{"formula": "tetragonal Ta3Tl", "sg": "P4/mmm", "case": "at 3 GPa", "xc": "r2SCAN", "density of states within about 0.2 eV of the Fermi level [states/eV per atom]": 0.493, "mean Fermi velocity [10⁵ m/s]": 4.184}
{"formula": "cubic NiSiP", "sg": "F-43m", "xc": "LDA", "density of states within about 0.2 eV of the Fermi level [states/eV per atom]": 0.576, "mean Fermi velocity [10⁵ m/s]": 5.336}
{"formula": "rhombohedral Ga3Al2N2Sb3", "sg": "R3m", "xc": "HSE12s", "density of states within about 0.2 eV of the Fermi level [states/eV per atom]": 0.157}
{"formula": "tetragonal NdCoSi3", "sg": "I4mm", "xc": "HSE06", "density of states within about 0.2 eV of the Fermi level [states/eV per atom]": 0.644, "spin polarisation near the Fermi level [%]": 64.96, "largest spin moment on one atom [μB]": 3.226}
{"formula": "trigonal LaAuCdSb2", "sg": "P3m1", "case": "with the lattice vectors of LaAuZnSb2", "xc": "LDA (VWN)", "density of states within about 0.2 eV of the Fermi level [states/eV per atom]": 0.039}
{"formula": "tetragonal Ba3MgAg2", "sg": "P4/mmm", "xc": "MS0", "density of states within about 0.2 eV of the Fermi level [states/eV per atom]": 0.972}
{"formula": "tetragonal ordered Ba0.5Ca0.5Au", "sg": "P4/mmm", "xc": "PBEsol", "density of states within about 0.2 eV of the Fermi level [states/eV per atom]": 0.712, "shear modulus (Hill average) [GPa]": 18.40, "Young's modulus (Hill average) [GPa]": 48.70, "elastic constant C11 [GPa]": 62.41, "elastic constant C12 [GPa]": 35.14, "elastic constant C13 [GPa]": 35.54}
{"formula": "rhombohedral NaRuPb2O6", "sg": "R3", "xc": "PBEsol", "density of states within about 0.2 eV of the Fermi level [states/eV per atom]": 0.320, "spin polarisation near the Fermi level [%]": 38.95, "shear modulus (Hill average) [GPa]": 31.13, "Young's modulus (Hill average) [GPa]": 81.44, "elastic constant C11 [GPa]": 145.9, "elastic constant C12 [GPa]": 75.28}